Calculated properties

crystal & symmetry & case & theory & remark & result & experimental value \\
\hline
strontium iridium germanide SrIrGe2 & R-3m & (0001) biaxial strain, ε∥ = +2.25%, ε⊥ = 0 & PET-OMAD-S (machine-learned potential) & - & lowest optical phonon at the zone centre (negative if imaginary) 65.14 cm⁻¹ & - \\
FrAgCu2Se2 & C2/m & +2% biaxial strain in the (010) plane & DD-PBE0 & - & calculated smallest direct gap 3.134 eV & - \\
Ti6HfV2In3 & Cmmm & - & PET-OMat-S (machine-learned potential) & - & shear modulus (Hill average) 35.24 GPa; Young's modulus (Hill average) 94.56 GPa; Poisson's ratio (Hill average) 0.342; longitudinal speed of sound in a polycrystal 4.590 km/s; transverse speed of sound in a polycrystal 2.251 km/s; elastic Debye temperature 286.4 K & - \\
MnCo5Pt2 & I4/mmm & - & AM05 & - & density of states within about 0.2 eV of the Fermi level 1.260 states/eV per atom; spin polarisation near the Fermi level -47.35 %; largest spin moment on one atom 3.116 μB & - \\
zinc hafnium oxide Zn2HfO4 & Pbam & - & DFT-PBEsol & - & hole mass (harmonic mean over directions) 1.414 m_e; shear modulus (Hill average) 59.84 GPa; Young's modulus (Hill average) 160.6 GPa; Poisson's ratio (Hill average) 0.342; longitudinal speed of sound in a polycrystal 5.720 km/s & - \\
intermetallic Zr3IrRh2Zn3 & P-62m & - & DFT-r2SCAN & - & calculated band gap 0.00 eV & - \\
vanadium selenide VSe2 & P6_3/mmc & cell parameters taken from VS2 & HSE06+D3(BJ) & without LO-TO splitting & highest zone-center phonon frequency 418 cm-1 & - \\
Mg2SSe & R-3m & -0.5% biaxial strain in the (0001) plane & DFT-r2SCAN & - & strain normal to the (0001) plane 0.256 % & - \\
intermetallic WRh2Al & I4/mmm & - & MACE-MPA-0 (machine-learned potential) & - & lowest optical phonon at the zone centre (negative if imaginary) 60.05 cm⁻¹ & - \\
intermetallic Ni4InSn7 & Amm2 & - & r2SCAN+rVV10 & doubtful & energy of mixing from NiIn2 and NiSn2 in the I4/mcm structure -14.00 meV/atom & - \\
Be2Zn2TeSe3 & Pm & - & MN12-L & - & calculated band gap 1.84 eV & - \\
GaSiP & R3m & - & DFT-PBEsol & - & calculated smallest direct gap 1.229 eV & - \\
SiGe & R-3m & +1% (11-20) biaxial strain & DFT (LDA) & - & calculated band gap 0.19 eV & Si0.5Ge0.5 (alloy, amorphous): optical gap = 1.43 eV (film, hydrogenated a-Si,Ge:H, about 50 at.% Ge, magnetron sputtered, Tauc plot) \\
calcium magnesium phosphide CaMg5P4 & P-3m1 & - & r2SCAN+SOC & - & volume 20.5 Å³/atom & - \\
gallium tin telluride Ga2SnTe & I-42d & - & HSEsol+SOC & - & mean electron effective mass 0.03 m_e & - \\
barium scandium zinc germanide BaScZn2Ge2 & P-3m1 & - & DFT-r2SCAN & - & formation energy -0.57 eV/atom & - \\
Ca4N2HI & R-3m & - & PBE0+SOC & without LO-TO splitting & highest zone-center phonon frequency 799 cm-1 & - \\
gadolinium copper manganese germanide GdCuMnGe2 & I-4m2 & - & HISS & - & density of states within about 0.2 eV of the Fermi level 0.294 states/eV per atom; spin polarisation near the Fermi level -51.05 %; largest spin moment on one atom 7.143 μB & - \\
intermetallic CoAl5 & P4/mmm & - & MACE-MPA-0 (machine-learned potential) & - & formation energy -0.19 eV/atom & - \\
Zr3S3SeTe2 & Cm & -1.5% (001) biaxial strain & r2SCAN+D3(BJ) & - & lattice constant a 6.296 Å; lattice constant b 10.89 Å; lattice constant c 6.996 Å; density 5.039 g/cm³; mean distance to the nearest neighbour 2.639 Å; shortest distance from Zr to its first shell of neighbours 2.536 Å & - \\
intermetallic FeNi3Al4 & P4/mmm & +1.2% (100) biaxial strain & DFT-PBEsol & - & lowest optical phonon at the zone centre (negative if imaginary) 120.5 cm⁻¹ & - \\
tin silicide SnSi7 & R3 & - & DFT-r2SCAN & - & volume 19.7 Å³/atom & - \\
Li2GaO2F & P-3m1 & - & DFT-PBEsol & - & calculated smallest direct gap 4.556 eV & - \\
indium gallium arsenide InGa5As6 & P31m & ε = +3% along [11-20], all other strain components zero & DD-RSH-CAM & - & calculated band gap 0.76 eV & - \\